Calculated properties

formula	symmetry	functional	lattice parameter along the a axis [Å]	measured
fluorite CdF2	Fm-3m	revPBE+D3	5.476	a = 5.41 Å (CaF2 type)